First-principles data

compound; space group; theory; cell volume per atom [Å³ per atom]
NaBaSeF; P4/nmm; SevenNet-0 (machine-learned potential); 25
La2NiAl4Si2; I4/mmm; MACE-MPA-0 (machine-learned potential); 20